When a slab cut parallel to the (100) plane of AlGa<sub>4</sub>P<sub>5</sub> (~9 Å thick ({310} of the parent cubic lattice), outermost Ga replaced by B) is calculated with PBE, the VBM depth below vacuum is 5.48 eV.